Formula & Space group & Case & Method & Remark & ⁶⁹Ga isotropic hyperfine coupling [MHz] & Anisotropic part (A∥ − a$_{iso}$)/2 of the ⁶⁹Ga hyperfine interaction [MHz] \\
\hline
GaN & - & Cd–B defect pair (CdGa–BGa), charge 0, spin 1/2, about C1 symmetry, nucleus: Ga with 4 N at 1.93 to 2.03 Å, 2.03 Å from the atom with the most spin & PBEsol on HSE06 geometries & the isotropic part lacks core polarization & -56.3 & 1.94 \\
beta-Ga$_{2}$O$_{3}$ & C2/m, no. 12 & Zn–Sn defect pair (ZnGa–SnGa), charge +1, spin 1/2, on the Ga site with 4 O at a mean 1.84 Å and the Ga site with 6 O at a mean 2.00 Å, about Cs symmetry, nucleus: Ga with 6 O at 1.92 to 2.08 Å, 2.05 Å from the atom with the most spin, mean of 2 alike & PBEsol on HSE06 geometries & the isotropic part lacks core polarization & -49.3 & -0.61 \\
GaAs & - & vacancy–Si defect pair (VAs–SiGa), charge +1, spin 1/2, about Cs symmetry, nucleus: Ga with 3 As at 2.49 to 2.59 Å, 3.73 Å from the atom with the most spin, mean of 2 alike & r²SCAN on HSE06 geometries & this charge is never the stable one; the isotropic part lacks core polarization; in a test radical the isotropic part was over 25% off the all-electron value & 268 & 9.53 \\